Computed values

## Li2AgSn2 in I41/amd, #141
r2SCAN results
reflectivity at 450 nm: 45 %
reflectivity at 550 nm: 33 %
reflectivity at 633 nm: 36 %
reflectivity at 650 nm: 37 %

## La8IrIn2 in C2/m, #12
r2SCAN results
computed energy band gap: 0.0 eV